DFT results

otherwise H-passivated 3C-SiC(001)-2×1, reaction PH2* → PH* + H* (decomposition of an adsorbed fragment; the group's H moves to a surface Si atom that is bonded to its site) at the two atoms of one dimer (Si-PH2 and bare Si), 1.52 nm² supercell | r2SCAN+rVV10 (remark: the reference surface relaxed to a lower form) | d(H-Si) of the new bond, product 1.48 Å
SnS-structured monolayer PbGeSSe with Ge and Se uppermost and Pb and S lowermost, uniform polarization reversal at fixed lattice | HSE06 on r2SCAN+rVV10 geometries (remark: not checked against measurements; not at this method's own saddle) | polarisation switching barrier 83.99 meV per 4-atom cell
m-phase ZrO₂ (P21/c) containing gallium at 3.12% and vanadium at 3.12% of all cations, zero stress, one Zr₃₀GaVO₆₄ special quasirandom structure (SQS) | r2SCAN+rVV10 | mean Bader charge on Ga atoms 2.02 e | mean Bader charge on Zr atoms 2.68 e | mean Bader charge on V atoms 2.36 e | mean Bader charge on O atoms -1.33 e
perovskite BaTiO₃ with 1 Mg and 1 W both substituting for Ti per 8 formula units, lowest-energy configuration found, zero stress, space group Cm, pseudocubic axes with a ≤ b ≤ c | DFT-LDA (remark: not checked against measurements; the cell is polar, so this may be a frozen ferroelectric's response; includes local shifts around the defects) | ionic polarisation using formal charges 11.8 μC cm⁻²
a shorted capacitor of wurtzite Al0.67Sc0.33N (0001) between Mo(110) electrodes, 8 cation planes thick, ordered alloy with zigzag chains of the rarer cation, bcc Mo strained to fit the film, abrupt single-domain model, with Pt in place of the metal of the electrode's first plane at its top interface, polarized toward the top interface | LDA on r2SCAN+rVV10 geometries (remark: not checked against measurements; an electrode reconstructed) | change in the top-interface n-type Schottky barrier height relative to the unmodified interface 0.18 eV
zircon-type ZrSiO₄, Zn at an interstitial site (Znᵢ) | DFT (r2SCAN) | zinc Bader net charge at a total defect charge of +2 1.31 e | zinc Bader net charge at a total defect charge of +1 1.14 e | zinc Bader net charge at a total defect charge of 0 0.48 e
BN (F-43m), Mg on B's site next to interstitial H, charge -2, atom: B with 1 H at 1.16 Å and 3 N at 1.52 to 1.58 Å, 1.2 Å from the defect | PBEsol ΔSCF on r2SCAN geometries (remark: such values missed their lab check, which had only other elements) | change in boron 1s binding energy from its perfect-crystal value -2.49 eV
zinc-blende GaAs (F-43m), Ga on As's site next to Te on As's site, charge -1 | DFT (r2SCAN) (remark: such values missed their lab check; one k-point can split like atoms by about 0.3 eV) | ΔEB(As 3d) relative to the perfect crystal (initial state, mean of 2 atoms 3.5 Å from the defect centre) -0.30 eV | ΔEB(As 3d) relative to the perfect crystal (initial state, mean of 4 atoms 5.3 Å from the defect centre) -0.36 eV | ΔEB(As 3d) relative to the perfect crystal (initial state, mean of 2 atoms 5.4 Å from the defect centre) -0.04 eV | As 3d binding energy shift relative to defect-free bulk in the initial-state approximation (single atom 6.0 Å from the defect centre) -0.38 eV
layer of atomic N on the (110) facet of W, N coverage of 10.5 atoms/nm² | r2SCAN+rVV10 on rescaled rev-vdW-DF2 geometries (remark: the same calculation in rev-vdW-DF2 missed its lab check on pure metals) | integral adsorption energy per N atom relative to gaseous NH₃ − 3/2 H₂, negative if exothermic -0.61 eV
β-Si₃N₄(0001) (6.0 NH₂/nm², 6.0 NH/nm²), W atom (in Cl3H3N2W; bonded to N and 3 Cl, and to N of the surface) of the adsorbed product of the step N-WCl4* + N2H4 → N-WCl3(NHNH2)* + HCl (earlier: WCl5 binds at N-H and loses Cl as HCl), 0.67 nm⁻² coverage | r2SCAN ΔSCF on r2SCAN+rVV10 geometries (remark: its lab check passed, but had no case like this; its calibration, in a metal, may not carry over; the product may have lower forms; about the mean of a spin-split line; less sure for a transition metal in a compound) | W 4f7/2 binding energy (referenced to the vacuum level of the adsorbate-free surface, calibrated to one measured line) 37.08 eV
gas-phase reaction Zr(N(CH3)2)4 + C6H5OH → Zr(OC6H5)(N(CH3)2)3 + HN(CH3)2, second reactant: a molecular model of a phenolic hydroxyl; surface modeled: an oxidised carbon mask, or a resist | ωB97M-V//ωB97X-D3(BJ) (remark: not checked against measurements) | ΔH_rxn at 298 K -81.4 kJ mol⁻¹ | molar Gibbs energy change on reaction at 100 °C and a pressure of 1 bar -79.5 kJ mol⁻¹ | molar Gibbs energy change on reaction at 200 °C and a pressure of 1 bar -78.6 kJ mol⁻¹ | molar Gibbs energy change on reaction at 300 °C and a pressure of 1 bar -77.5 kJ mol⁻¹ | molar Gibbs energy change on reaction at 400 °C and a pressure of 1 bar -76.4 kJ mol⁻¹
In-Ga-O in the amorphous phase (In:Ga at. ratio 1:1), O atom (of a hydroxyl; neighbours Ga at 1.87 Å (which has 4 O), Ga at 1.88 Å (4 O); H at 1.014 Å; 1.01 Å from the defect) at interstitial H (charge +1; as a hydroxyl; nearest metals Ga at 2.3 Å, Ga at 2.4 Å, Ga at 2.7 Å, Ga at 2.8 Å and In at 2.9 Å) | DFT (r2SCAN) (remark: such values missed their lab check; a learned potential made the glass) | ¹⁷O QCC (C_Q) 6.80 MHz | η (EFG) 0.18